Computed values

Task: estimate the HSE06 ΔSCF on r2SCAN+rVV10 geometries result for a surface Ga atom (bonded to 3 O, and to S of the adsorbate; level with the adsorbate-free surface's top heavy atom; one of 2 alike) beside reacted H2S (split into SH (on Ga) and H (on O)) on clean β-Ga2O3(010) surface (coverage 0.73 per nm²) (remark: its lab check passed, but had no case like this; the surface is metastable, as it has a lower form; its calibration, in a metal, may not carry over; other products may be lower).
Answer: core-level Ga 2p3/2 binding energy (from the vacuum level of the adsorbate-free surface, calibrated to one measured line) 1123.12 eV

Q: What does HSE06 ΔSCF on r2SCAN+rVV10 geometries give for a Ga atom (in CH4GaO; bonded to O and C, and to 2 O of the surface) of the adsorbed product of the step O-GaMe2* + H2O → O-GaMe(OH)* + CH4 (earlier: GaMe3 binds at O-H and loses Me as CH4) on hydroxylated bixbyite In2O3(111), with 3.4 bridging OH per nm² (coverage 0.56 per nm²) (remark: its lab check passed, but had no case like this; its calibration, in a metal, may not carry over; the product may have lower forms)?
A: The core-level Ga 2p3/2 binding energy (from the vacuum level of the adsorbate-free surface, calibrated to one measured line) is 1121.64 eV.